Simulation summary

BaSrRhTaO6 in F-43m, cubic, (210) surface plane by r2SCAN meta-GGA (remark: may be polar) → specific surface energy 1.69 J/m^2
CsNO2 (caesium nitrite) in P3_121, trigonal, (01-11) surface plane by r2SCAN meta-GGA → specific surface energy 0.15 J/m^2
CaGd3Tb4N8 in I4/mmm, tetragonal, (001) surface plane by r2SCAN meta-GGA → specific surface energy 1.02 J/m^2
Cs3Cu3Sb2O8 in R-3m, (0001) surface by r2SCAN meta-GGA → specific surface energy 0.32 J/m^2
NaCrF6 in P-1, triclinic, (011) surface plane by r2SCAN+U+rVV10 → specific surface energy 0.20 J/m^2
Zr2Si in I4/mcm, (110) surface by r2SCAN meta-GGA → specific surface energy 2.32 J/m^2
Ge3Si in P3m1, (0001) surface by r2SCAN meta-GGA (remark: may be polar) → specific surface energy 1.42 J/m^2
Hf2GeTe2 in P-3c1, trigonal, (0001) surface plane by r2SCAN+D4 → specific surface energy 0.11 J/m^2
K3Gd3O5NH in Cm, monoclinic, (10-1) surface plane by r2SCAN meta-GGA → specific surface energy 0.57 J/m^2
MgNi3Cu2 in R3m, rhombohedral, (02-21) surface plane by r2SCAN meta-GGA → specific surface energy 1.76 J/m^2
NaCu5As2S8 in Pm, (110) surface by r2SCAN meta-GGA (remark: may be polar) → specific surface energy 0.30 J/m^2
Ti3Hg2B4 in P-3m1, trigonal, (0001) surface plane by r2SCAN meta-GGA → specific surface energy 0.92 J/m^2
Sr4CdSn11O16 in P1, triclinic, (100) surface plane by r2SCAN meta-GGA → specific surface energy 0.44 J/m^2
ordered W0.5Mo0.5O3 in P2_1, monoclinic, (102) surface plane by r2SCAN+U → specific surface energy 0.42 J/m^2
PbBr2 in Pca21, (111) surface by r2SCAN+rVV10 → specific surface energy 0.26 J/m^2
CsAg7Bi8F32 in I4/mmm, tetragonal, (111) surface plane by r2SCAN meta-GGA → specific surface energy 0.27 J/m^2
Ba2Sc2GeO3 in P4/nmm, tetragonal, (001) surface plane by r2SCAN meta-GGA → specific surface energy 0.63 J/m^2
Li2CaAl2O2N2 in P42/m, (120) surface by r2SCAN meta-GGA → specific surface energy 1.17 J/m^2
MgAl2Te4 in Aem2, (010) surface by r2SCAN+rVV10 → specific surface energy 0.53 J/m^2
K3PtO4 in C2/m, monoclinic, (111) surface plane by r2SCAN meta-GGA (remark: perhaps lowered by a distortion) → specific surface energy 0.24 J/m^2
AgZn2AlTe4 in Pmn21, (110) surface by r2SCAN meta-GGA → specific surface energy 0.22 J/m^2
ScNi3Cu2 in P6_3mc, hexagonal, (10-10) surface plane, nonmagnetic calculation by r2SCAN meta-GGA → specific surface energy 1.97 J/m^2
Pd5Cu2Ga in P4/mmm, tetragonal, (312) surface plane by r2SCAN meta-GGA → specific surface energy 1.61 J/m^2
Ti3VC3N in Pmmm, orthorhombic, (102) surface plane by r2SCAN meta-GGA → specific surface energy 1.55 J/m^2